- In2Al5As4Bi3 (R3m): PET-MAD-S 1.6 (machine-learned potential) (remark: without LO-TO splitting) highest phonon wavenumber at q = 0 (without LO–TO splitting) 363 cm-1
- CuIrMoW (No. 47): HSE12 DOS within ~0.2 eV of E_F 0.616 states/eV per atom, ⟨v_F⟩ 5.471 10⁵ m/s
- Al3Ag (No. 47), constrained to the NiAl3 lattice: LDA lowest Γ-point phonon frequency excluding acoustic modes (imaginary reported as negative) 146.4 cm-1
- RuGe2 (No. 12): r2SCAN E_form -0.23 eV atom⁻¹
- Cd2BaRb2O4 (No. 12), constrained to the Cs2BaCd2O4 lattice: HSE06 computed lowest direct band-gap energy E_dir 2.668 eV
- AlLaSeS (No. 6), (001) biaxial strain, ε = -0.8%: HISS (remark: without LO-TO splitting) highest phonon wavenumber at q = 0 (without LO–TO splitting) 344 cm-1
- AgAlSeS (Cc): PBEsol V/N 22.3 Å^3/atom
- SnCu2MgSe3Te (No. 8): PBEsol bulk modulus B_0 57 GPa
- Au4Si (I-42m): SOGGA computed band gap 0.00 eV
- SnHfGe2O8 (No. 12): HSE06 computed band gap 3.73 eV
- SnCu4Ag (No. 216): PBEsol computed band gap 0.00 eV
- Zn3TeS2 (No. 24), (001) biaxial strain, ε = +2%: Stillinger-Weber (force field) strain energy 5.186 meV/atom, mean in-plane stress (negative in compression) 1.688 GPa